Calculated properties

Within transition-state theory on r2SCAN+rVV10, the reaction [C5H7O2]* + Mo(NtBu)2(NMe2)2 → NMe2* + [C5H7O2]Mo(NtBu)2(NMe2)* (Mo(NtBu)2(NMe2)2 = bis(tert-butylimido)bis(dimethylamido)molybdenum) at a full inhibitor layer of acetylacetone (enol) (bound by Hacac → C5H7O2* + ½ H2; 3.3 per nm²) on clean Mo(110) (at a gas pressure of 10 Pa, in a 1.54 nm² simulation cell) (remark: not checked against measurements; from a constrained structure, not a true saddle; with estimated vibrations) is found to have an E_a(from adsorbed state, 250 °C) in the Arrhenius rate law of 4.29 eV, a log10 of the prefactor of the reaction from the adsorbed state in s⁻¹ at 250 °C of 9.5, a log10(k/s⁻¹) from the adsorbed state at 250 °C of -31.8 and a log10 of the reaction probability at 250 °C of -45.0. The reaction O-H* + AlEt3 → O-AlEt2* + C2H6 (first ligand exchange) on monoclinic HfO2(-111) ALD starting surface with 2.3 terminal hydroxyls and 2.3 bridging hydroxyls (OH) per nm² (1.31 nm² simulation cell) was studied in RPBE//r2SCAN+rVV10 (remark: not checked against measurements), where its E_ads of the unreacted molecule (negative = bound) equals -0.23 eV and its reaction energy for the lowest-energy site found, between separated reactants and separated products equals -2.30 eV. [AlMe2(OiPr)]2 adsorbed on bare Cu(111) (molecular adsorbate, areal density 0.67 nm⁻²) was studied in r2SCAN+rVV10, where its deformation energy of the surface equals 0.02 eV, its E(adsorbate in adsorbed geometry) − E(relaxed free adsorbate) equals 0.12 eV, its adsorbate-surface interaction energy relative to the deformed fragments equals -1.31 eV and its non-local dispersion part of the adsorption energy equals -0.81 eV. Si on F's site in rutile MgF2 (P42/mnm) was studied in r2SCAN (remark: the spin is unsure), where its no. of unpaired electrons for defect charge +3 equals 0.0, its no. of unpaired electrons for defect charge +2 equals 1, its no. of unpaired electrons for defect charge +1 equals 0.0, its no. of unpaired electrons for defect charge 0 equals 1, its no. of unpaired electrons for defect charge -1 equals 2 and its no. of unpaired electrons for defect charge -2 equals 1. Within rev-vdW-DF2, the band of the symmetric N-H stretch of hydrogen-bonded NH2 bonded to Hf and Si (one mode per cell) at the reacting site after the step N-H* + Hf(OMe)4 → N-Hf(OMe)3* + MeOH on β-Si3N4(0001) surface terminated with 6.0 NH2 and 6.0 NH per nm² (slab model with a cell area of 1.5 nm²) (remark: the product may have lower forms) is found to have a d_avg of the bonds involved in the stretching mode of 1.029 angstrom. Within r2SCAN, a single H2O inserted as an intact molecule or an OH pair into a low-density (5.24 g/cm³) a-InGaZnO4 model (mean over sites beside voids) (remark: a learned potential made the glass; not checked against measurements, and a related check on crystals missed) is found to have a reaction energy for dissociation of the molecule into two hydroxyls of -0.22 eV. the gas-phase reaction MoCl(NH2)4 → MoCl(NH2)3 + NH2 was studied in a collision-limit estimate on r2SCAN-D4//PBE0-D3(BJ) (remark: not checked against measurements; a ground state's spin is unsure), where its log₁₀ of the upper-bound high-pressure-limit rate coefficient in s⁻¹ at 200 °C equals -10.6, its log₁₀ of the upper-bound high-pressure-limit rate coefficient in s⁻¹ at 300 °C equals -5.5 and its log₁₀ of the upper-bound high-pressure-limit rate coefficient in s⁻¹ at 400 °C equals -1.9. The reaction MoO2Cl2 → MoOCl2* + O* at a full inhibitor layer of trimethoxy(propyl)silane (bound by Si(nPr)(OMe)3 → SiC6H15O3* + ½ H2; 1.9 per nm²) on clean Ru(0001) (at a gas pressure of 10 Pa, in a 1.57 nm² simulation cell) was studied in transition-state theory on rev-vdW-DF2//r2SCAN+rVV10 (remark: not checked against measurements; from a constrained structure, not a true saddle; the adsorbed precursor is ionized, so this holds only at about one per cell; the inhibitors move aside, over an unknown barrier; the top may be a constrained point on the way into the layer; with estimated vibrations), where its log10(k/s⁻¹) from the adsorbed state at 400 °C equals 11.0 and its log10(forward TOF / s⁻¹) at 400 °C, without the back reaction equals 3.6.